Calculated properties

* ScBiAl2O6 [R3]: MACE-MPA-0 (machine-learned potential) elastic stiffness constant C<sub>44</sub> 66.71 GPa, ν<sub>VRH</sub> 0.313, polycrystalline longitudinal elastic wave velocity v<sub>l</sub> 6.471 km s⁻¹, transverse elastic wave velocity in the polycrystal 3.378 km s⁻¹, θ<sub>D</sub> from the mean sound velocity 502.0 K
* Ca2TiRuO6 [P4/mmm]: MACE-MPA-0 (machine-learned potential) elastic stiffness constant C<sub>44</sub> 55.86 GPa, ν<sub>VRH</sub> 0.328, polycrystalline longitudinal elastic wave velocity v<sub>l</sub> 7.696 km s⁻¹, transverse elastic wave velocity in the polycrystal 3.893 km s⁻¹, θ<sub>D</sub> from the mean sound velocity 568.5 K
* HfTi3AlN3 [P-6m2]: PET-OMat-S (machine-learned potential) elastic stiffness constant C<sub>44</sub> 138.1 GPa, ν<sub>VRH</sub> 0.218, polycrystalline longitudinal elastic wave velocity v<sub>l</sub> 7.276 km s⁻¹, transverse elastic wave velocity in the polycrystal 4.368 km s⁻¹, θ<sub>D</sub> from the mean sound velocity 626.9 K
* trigonal ZrHfMo<sub>4</sub>N<sub>6</sub> [P-3m1]: SevenNet-0 (machine-learned potential) elastic stiffness constant C<sub>44</sub> 95.00 GPa
* trigonal Sr<sub>3</sub>Nb<sub>2</sub>HfO<sub>9</sub> [P-3m1]: SevenNet-l3i5 (machine-learned potential) elastic stiffness constant C<sub>44</sub> 90.65 GPa
* trigonal Na<sub>3</sub>Ta<sub>2</sub>NbO<sub>9</sub> [P-3m1]: SevenNet-l3i5 (machine-learned potential) elastic stiffness constant C<sub>44</sub> 138.2 GPa
* hexagonal CdS [P6<sub>3</sub>/mmc]: PET-OMAD-S (machine-learned potential) elastic stiffness constant C<sub>44</sub> 8.28 GPa
* Pt3Zn2Al [P4/mmm]: PET-OMat-S (machine-learned potential) elastic stiffness constant C<sub>44</sub> 66.84 GPa